First-principles data

Ar–Pd pair (neutral atoms, isolated), lowest electronic state found, relative to the separated-atom limit
functional: scalar-relativistic CCSD(T)
remark: not checked against measurements
interatomic potential at 0.7 Å: 519.7 eV
interatomic potential at 0.8 Å: 306.4 eV
interatomic potential at 0.9 Å: 184.0 eV
interatomic potential at 1 Å: 114.2 eV
interatomic potential at 1.1 Å: 72.92 eV
interatomic potential at 1.2 Å: 47.42 eV

an isolated pair of neutral K and Rb atoms, lowest electronic state found, relative to the separate atoms
functional: scalar-relativistic MP2
remark: not checked against measurements
interatomic potential at 0.9 Å: 212.2 eV
interatomic potential at 1 Å: 144.2 eV
interatomic potential at 1.1 Å: 100.4 eV
interatomic potential at 1.2 Å: 72.60 eV
interatomic potential at 1.3 Å: 51.88 eV
interatomic potential at 1.4 Å: 37.56 eV

Co–Sr pair (neutral atoms, isolated), lowest electronic state found, relative to the separated-atom limit
functional: scalar-relativistic MP2
remark: not checked against measurements
interatomic potential at 0.8 Å: 297.3 eV
interatomic potential at 0.9 Å: 170.4 eV
interatomic potential at 1 Å: 100.2 eV
interatomic potential at 1.1 Å: 59.37 eV
interatomic potential at 2.2 Å: 0.171 eV

Ca–Mn pair (neutral atoms, isolated), lowest electronic state found, relative to the separated-atom limit
functional: scalar-relativistic ωB97M-V
remark: not checked against measurements
interatomic potential at 0.5 Å: 964.6 eV
interatomic potential at 0.6 Å: 534.9 eV
interatomic potential at 0.7 Å: 291.1 eV
interatomic potential at 0.8 Å: 169.0 eV
interatomic potential at 0.9 Å: 105.1 eV
interatomic potential at 1 Å: 66.74 eV